DFT results

r2SCAN+rVV10 predicts that Ba6TeSe5 (No. 12) (at 300 kelvin) has a median free path ℓ of the phonons that carry heat of 33 nm, a κ-weighted median phonon speed of 1.7 km/s and a median lifetime of heat-carrying phonons of 18 ps.